Computed values

## β-osmium tetraphosphide
r²SCAN+rVV10 results
median photon energy of the optical transitions: 4.604 eV